Calculated properties

## Ni(CH$_2$CHCH$_2$)(CH$_2$CHCH)(ads) → Ni(CH$_2$CHCH$_2$)(ads) + CH$_2$CHCH(ads) on Ni$_2$Al$_3$(10$\bar{1}$1) with Al termination
RPBE//rev-vdW-DF2 results
remark: this method puts whole depositions too far uphill
reaction energy E$_{rxn}$, non-interacting separate adsorbates: -0.16 eV

## polar orthorhombic HfO$_2$ (space group Pca2_1) with 3.12% of the cations replaced by Sr and 6.25% by Nb, stress-free, one quasi-random Hf29Nb2SrO64 cell
r2SCAN results
remark: not checked against measurements
lattice parameter a: 5.259 Å
b lattice parameter: 5.039 Å
lattice constant c: 5.072 Å

## 4H-SiC (space group P63mc), Be on Si's site next to P on Si's site, 4H polytype, charge 0, spin 1/2, on the hexagonal site of Si and the quasi-cubic site of Si, about C1 symmetry, nucleus: Si with 4 C at 1.86 to 1.90 Å, 1.86 Å from the atom with the most spin, the 2nd highest in isotropic coupling's size of 3 such
r2SCAN on HSE06 geometries results
N↑ − N↓ in the atom's Voronoi cell: 0.004 electrons

## hexagonal WC (space group P$\bar{6}$m2, #187), WC-type structure, under a constant hydrostatic tension of 2 GPa, in tension along [2-1-10], other stresses relaxed, stress and strain counted from the hydrostatic state
r2SCAN results
relative change in volume ΔV/V$_0$ under 30% tensile strain: 12.2 %

## bare rutile GeO$_2$(110), ordered monolayer of the carboxylic acid C11H5F17O2 (R-COOH → RCOO* + H*, R = 1H,1H,2H,2H-perfluorodecyl, H* on a surface anion), 2.8 molecules per nm², 1 per cell
rev-vdW-DF2 results
remark: this kind of calculation missed its lab check; sensitive to the slab's thickness; such tilts were far too large
chain tilt θ$_t$ away from the perpendicular to the surface: 48 degrees

## pristine molybdenum (110) substrate, N atom (in C10H24N3W; bonded to 2 C and W) of reacted W(NtBu)2(NMe2)2 (split into C10H24N3W (on Mo) and C2H6N (on Mo)), coverage 0.65 per nm²
RPBE ΔSCF on r2SCAN+rVV10 geometries results
remark: its lab check passed, but had no case like this; other products may be lower
N 1s core-level binding energy relative to E$_F$ (calibrated against one experimental peak): 398.49 eV

## SiFCH3* → SiCH3* + F* on C49 TiSi2(021) (Si-terminated, a < c < b setting)
harmonic transition-state theory on optB88-vdW//rev-vdW-DF2 results
remark: the same calculation in rev-vdW-DF2 missed its lab check on barriers
lg(k$_{fwd}$/s⁻¹) at 200 °C: 6.2
lg(k$_{fwd}$/s⁻¹) at 300 °C: 7.3
lg(k$_{fwd}$/s⁻¹) at 400 °C: 8.1
common logarithm of the rate constant of the back reaction in s⁻¹ per site, at 300 °C and unit coverages: 6.1

## SiMe4 adsorbed on Si(100)-(2×1), with one NH2 and one H on each dimer, and every NH2 on the same side of the row, coverage 0.85 per nm², intact
r2SCAN+rVV10 results
d$_{min}$(C_ads···H_surf), nonbonded: 2.65 Å

## otherwise clean Ge(001)-2×1, reaction SiHCl2* → SiCl2* + H* (decomposition of an adsorbed fragment; the group's H moves to a surface Ge atom that is bonded to its site, and its Si atom bonds to a surface Ge atom that is bonded to its site) at neighbouring atoms of two dimers in one row (Ge-SiHCl2 and Ge-H), 2.56 nm² cell
r2SCAN+rVV10 results
remark: the reference surface relaxed to a lower form
E$_{ZPE}$(TS) − E$_{ZPE}$(initial state): -0.07 eV
zero-point vibrational energy (ZPVE) correction to the reaction energy: -0.03 eV

## sapphire (Al$_2$O$_3$), point defect Pt$_{\mathrm{Al}}$, net spin 1 μB at charge -4 and 0 μB at charge -5
HISS results
remark: it has rearranged away from the named sites; one charge is never the lowest (negative U); the same atoms are lower as another defect; an unsure charge correction; such values missed their lab check
vertical photoionisation energy for electron release from charge state -5: 4.04 eV
vertical emission energy for radiative hole capture at charge state -5: 5.41 eV

## Pb2ZrTiO6 (space group R3m), Rh on Zr's site
r2SCAN with HSE06 band edges results
remark: a further charge may be stable
q$_{max}$ (stable charge states): 2 e
minimum stable charge q$_{min}$: -5 e

## m-HfO$_2$, nearest-neighbor C$_{\mathrm{O}}$–W$_{\mathrm{Hf}}$ pair, charge -1, spin 1/2, on the O site with 4 Hf at a mean 2.20 Å, about C1 symmetry, nucleus: O with 1 W at 2.00 Å and 2 Hf at 2.05 to 2.12 Å, 2.0 Å from the atom with the most spin
DD-PBE0 on HSE06 geometries results
isotropic hyperfine parameter a for ¹⁷O: 3.28 MHz
A$_{dip}$(¹⁷O) (A∥ = A$_{iso}$ + 2A_dip): -6.02 MHz
e²qQ/h for ¹⁷O: -2.43 MHz
N↑ − N↓ in the atom's Voronoi cell: 0.059 electrons

## tetragonal HfSiO$_4$ (space group I4$_1$/amd, #141), nearest-neighbor B$_{\mathrm{Si}}$–V$_{\mathrm{O}}$ pair, charge +2, spin 1/2, about Cs symmetry, nucleus: Hf with 8 O at 2.10 to 2.31 Å, 4.07 Å from the atom with the most spin
DD-PBE0 on HSE06 geometries results
N↑ − N↓ in the atom's Voronoi cell: 0.002 electrons

## amorphous ternary oxide containing indium and gallium in a mole ratio of 1 to 5, O atom (bonded to 3 Ga; 2.54 Å from the defect) at an O vacancy holding two H (charge +2; as one H on metal and a hydroxyl; the missing O was bonded to 3 Ga; nearest metals Ga at 1.9 Å, Ga at 2.2 Å, Ga at 2.3 Å, In at 3.5 Å and Ga at 3.7 Å)
r2SCAN results
remark: not checked against measurements; a learned potential made the glass; without the cell's charged background, about 0.2 eV higher per unit of positive charge; with the core hole its sign may differ
ΔE$_B$(O 1s, initial state) with respect to the pristine-film O average: 0.81 eV
ΔE$_B$(O 1s, initial state) with respect to the same site in the defect-free cell: 0.93 eV

## an extra Mg atom in amorphous Ru46W28N26, relaxed from the largest voids, mean over sites
r2SCAN results
remark: not checked against measurements; a learned potential made the glass; the glass settled further at some sites
E$_{sol}$ vs. bulk Mg: -0.62 eV

## the aqueous conversion of [Zn(C10H8N2)(H2O)4]²⁺ (octahedral, singlet, ligand bound by 2 ring N) to [Zn(C10H8N2)(H2O)3]²⁺ (trigonal bipyramidal, singlet, ligand bound by 2 ring N), balanced by liquid water; ligand, in any protonation state: 2,2′-bipyridine
LC-ωPBE-D3(BJ)/SMD//B3LYP-D4 with no outer waters results
remark: not checked against measurements
standard Gibbs free energy change at 25 °C: 1.2 kJ mol⁻¹

## pristine tantalum (110) substrate, C atom (in C5H12AlO; bonded to 3 H and C) of reacted AlMe2(OiPr) (split into C5H12AlO (on Ta) and H (on Ta)), coverage 0.81 per nm²
r2SCAN+rVV10 results
remark: other products may be lower
d(C–H): 1.09 Å
bonded C–C distance: 1.51 Å
z coordinate relative to the highest non-hydrogen atom of the slab without adsorbate: 3.9 Å

## antipolar orthorhombic (Pbca) ZrO2 with Ga on 3.12% of the cation sites and V on 3.12% of the cation sites, stress-free, one quasi-random Zr30GaVO64 cell
r2SCAN+rVV10 results
remark: not checked against measurements
E − E_Pca2_1: 0.1 meV per formula unit

## gas-phase insertion reaction of SiHCl with SiH$_2$I$_2$ giving SiH$_2$ClSiHI$_2$
PW6B95-D3(BJ)//ωB97X-D3(BJ) results
remark: the same calculation in ωB97M-V missed its lab check on activation energies
activation enthalpy at 298 K relative to the separated reactants on the singlet surface: -19.0 kJ mol⁻¹

## amorphous ternary oxide containing indium and gallium in a mole ratio of 1 to 2, In atom (bonded to 5 O; to 6 O without the defect; 2.06 Å from the defect) at an O vacancy (charge +2; the missing O was bonded to 1 In and 2 Ga; nearest metals Ga at 1.8 Å, In at 2.1 Å, Ga at 2.6 Å, Ga at 3.2 Å and In at 3.3 Å)
LAK on r2SCAN geometries results
remark: such values missed their lab check, which had only other elements; a learned potential made the glass; includes a lasting rearrangement of the glass
¹¹⁵In nuclear quadrupole coupling constant (C_Q): -264 MHz

## Ru growth on Ru(10$\bar{1}$1) by thermal ALD with sequential pulses of Ru(η6-ethylbenzene)(η4-1,3-cyclohexadiene) and O$_3$, doses: 10 Pa for 2 s then 100 Pa for 10 s, with 5 s purges, PhEt: ethylbenzene, chd: 1,3-cyclohexadiene
a mean-field microkinetic model on r2SCAN+rVV10//rev-vdW-DF2 (worse than guessing on published processes) results
remark: this model missed its lab check; the model has no sink for the precursor's carbon, so any that stays limits growth; saturation is unsure, as dense layers rebuild the surface; no growth of Ru, with solid RuO2 favoured; that may be false, as this functional puts deposition too far uphill; the lack of growth may be false, as a ligand can't leave in the model
net per-cycle Ru growth at 100 °C: 0.00 atoms/nm²
net per-cycle Ru growth at 200 °C: 0.00 atoms/nm²

## bare AlN(10-10), surface N atom (bonded to 3 Al, and to Ta of the adsorbate; 0.1 Å above the adsorbate-free surface's top heavy atom; one of 2 alike) beside intact adsorbed TaCl5, coverage 1.08 per nm²
r2SCAN ΔSCF on r2SCAN+rVV10 geometries results
remark: its lab check passed, but had no case like this; partly dissociated, with a bond stretched by over 18%; at best metastable, as a reacted form is lower
binding energy E$_b$ of the nitrogen 1s level with respect to the vacuum level of the surface without adsorbates (calibrated to one measured line): 401.67 eV
ΔBE(N 1s) vs. the substrate peak: 0.57 eV
ΔBE_initial(N 1s) vs. substrate peak: 0.94 eV
final-state contribution to the N 1s core-level shift relative to the substrate peak: -0.37 eV

## reaction Ir(C2H4)2(Cp)* → Ir(cyclo[CCHCHCHCH])(C2H4)2* + H* on Ir(211) precovered with 1.6 (Cp) per nm², 1.82 nm² cell
RPBE//rev-vdW-DF2 results
transition-state level on the energy profile, with the gas-phase reactant as zero: 1.21 eV
difference in gas-referenced transition-state energy between the covered and clean surfaces (covered − clean): 2.14 eV

## diffusion of the pair of substitutional Si and a vacancy on Ni sites in bulk NiAl
PBEsol results
remark: the same calculation in r2SCAN missed its lab check; the defect's lowest form includes an antisite, and might come apart; a path might leave an antisite behind
migration energy: 2.38 eV

## WO$_3$ in the amorphous state, reaction W-O + NH3 → W-NH2 + H-O of one molecule with one W-O bond, at one 1.69 Å bond picked as typical, with the attacked W bonded to 6 O, and the leaving O to 1 W
PBE0-D3(BJ) on r2SCAN+rVV10 geometries results
remark: a learned potential made the glass; its cells are open ones, with large voids
calculated E$_g$(Γ) before the molecule arrives: 4.34 eV
calculated cell bandgap at the Γ point with the molecule adjacent, prior to reaction: 4.43 eV

## monoclinic Al$_7$BN$_8$ (space group Cm, #8), vanadium dopant on a boron site, an ordered alloy
DD-RSH-CAM results
remark: less sure for a partly filled d or f shell; this method missed its lab check
(2+/1+) double donor level above the valence band: 1.10 eV
(2+/1+) double donor level below the conduction band: 4.79 eV
(1+/0) donor level above the valence band: 1.92 eV
(1+/0) donor level below the conduction band: 3.98 eV
(0/1-) acceptor level above the valence band: 4.50 eV
(0/1-) acceptor level below the conduction band: 1.39 eV

## pristine palladium (111) substrate, Ga atom (in C2H5Ga; bonded to C, and to 3 Pd of the surface) of reacted GaEt3 (split into C2H5Ga (on Pd) and 2 × C2H5 (on Pd)), coverage 0.95 per nm²
PBEsol ΔSCF on r2SCAN+rVV10 geometries results
remark: its lab check passed, but had no case like this; its calibration, in a metal, may not carry over; other products may be lower
Ga 2p3/2 core-level binding energy relative to E$_F$ (calibrated against one experimental peak): 1116.17 eV

## amorphous In-Zn oxide (In:Zn = 1:1), O atom (bonded to 4 In; 3.46 Å from the defect) at an O vacancy (charge 0; the missing O was bonded to 2 In and 2 Zn; nearest metals In at 1.7 Å, In at 2.0 Å, Zn at 2.1 Å, Zn at 2.5 Å and In at 3.6 Å)
r2SCAN results
remark: such values missed their lab check; a learned potential made the glass
¹⁷O quadrupolar coupling constant C_Q: -2.24 MHz
η (EFG): 0.39

## gaseous NbF2Cl3, name: trichlorodifluoroniobium
binary-encounter-Bethe (BEB) theory on Hartree-Fock orbitals with an ωB97M-V threshold results
remark: not checked against measurements
electron-impact total ionization cross section (TICS) at 15 eV: 0.741 Å²

## hexagonal TaN (space group P$\bar{6}$2m, #189), Pt$_{\mathrm{i}}$ migration
r2SCAN results
remark: not checked against measurements
activation energy for migration in the [001] direction: 3.23 eV
upper bound on the migration barrier for three-dimensional diffusion: 4.06 eV
energy of the true interstitial relative to the lowest-energy configuration, in which it occupies a host site: 1.82 eV
diffusion barrier between interstitial sites, excluding paths that rest on a host atom's site: 2.04 eV

## bare NiSi(010), in the setting Pnma, whose b is the shortest axis, C atom (bonded to 2 H, N and C; one of 2 alike) of intact adsorbed SiH3(NEt2), coverage 0.89 per nm²
PBEsol ΔSCF on r2SCAN+rVV10 geometries results
remark: not checked against measurements; the thin slab distorts; the surface is metastable, as it has a lower form
core-level C 1s binding-energy shift (relative to C bonded to 2 H, N and C in gaseous SiH3(NEt2), after adding the adsorbate-free surface's work function): -0.76 eV

## cubic InP (space group F$\bar{4}$3m, #216), point defect Ag$_{\mathrm{In}}$, net spin 2 μB at charge 0 and 1 μB at charge -1
HSE06 + one-dimensional multiphonon theory results
remark: from an extrapolated curve; other routes probably dominate; such values missed their lab check badly, and real capture can be far faster
direct nonradiative multiphonon hole capture cross section at T = 300 K, initial charge state -1: 5.6e-15 cm²
direct nonradiative multiphonon hole capture cross section at T = 150 K, initial charge state -1: 1.8e-15 cm²
direct nonradiative multiphonon hole capture cross section at T = 450 K, initial charge state -1: 1.1e-14 cm²
nonradiative hole capture coefficient at 300 K, direct multiphonon emission, for a centre initially in charge state -1: 8e-08 cm³/s
thermal activation energy of σ$_p$ near 300 K, hole capture by the defect in charge state -1: 0.05 eV